Calculated properties

HSE06 + SOC predicts that the GaAs1−xPx (x = 0.5)–Ge heterointerface (substrate: Ge(110)) (remark: this method failed a lab check: barrier for electrons) has a band offset CBM(Ge) − CBM(GaAs0.5P0.5) of -0.182 eV. r2SCAN+rVV10 gives Fm-3m RbF(100) deposited on F-43m GaAs(100) an interface separation energy of 0.538 J/m2, a shortest interfacial contact distance of 2.04 Å and a potential step due to the interface dipole of -2.66 eV.